First-principles data

barium oxide [Pm-3m], on the lattice of SrO by PBEsol -> computed lowest direct band-gap energy E_dir 1.264 eV [expt.: unstrained BaO (NaCl type, Fm-3m): smallest direct gap 3.98 eV (single crystal, 2 K, direct gap at X point)]
C16H12N8O2 [P-1] by PBE0+SOC -> computed lowest direct band-gap energy E_dir 3.638 eV
GaO3Sb [P4mm] by DD-RSH-CAM -> computed lowest direct band-gap energy E_dir 3.674 eV
C12H8AuN5O3 [C2], +1.5% biaxial strain in the (001) plane by r2SCAN+D3(BJ) -> computed lowest direct band-gap energy E_dir 1.526 eV
Ba2CaSb2 [P-3m1] by HSE12 -> computed lowest direct band-gap energy E_dir 1.156 eV, hole effective mass (harmonic mean over directions) 0.321 m_e
3R-CCl2Lu2, +1% uniaxial strain along [1-100] by rev-vdW-DF2 -> computed lowest direct band-gap energy E_dir 0.974 eV
Ba2BiLi2P [P-6m2] by HSE06 -> computed lowest direct band-gap energy E_dir 1.175 eV, hole effective mass (harmonic mean over directions) 0.266 m_e
BeRuSi [I4mm] by r2SCAN0 -> computed lowest direct band-gap energy E_dir 2.270 eV
LaKSeTe [R3m] by HSE06 -> computed lowest direct band-gap energy E_dir 2.969 eV, VRH shear modulus G 17.86 GPa, Hill-averaged Young's modulus 44.57 GPa, elastic modulus C11 60.79 GPa, elastic modulus C12 17.96 GPa, elastic modulus C13 17.08 GPa
Cl8Ge3 [F-43c], at 2 GPa by GW (G0W0 from PBE) -> computed lowest direct band-gap energy E_dir 5.984 eV
O1-nickel dioxide [P-3m1], +1.5% uniaxial strain along [0001] by LDA -> computed lowest direct band-gap energy E_dir 1.167 eV
calcium fluorosilicate [R-3], +2% uniaxial strain along [0001], other dimensions held by PBE0 -> computed lowest direct band-gap energy E_dir 10.44 eV, median of the energy distribution of optical transitions 20.18 eV